(100) Ti2VSi2 surface in P4/mbm, No. 127, 6.4 Å slab by r2SCAN => net magnetic moment μ 0.58 μB/atom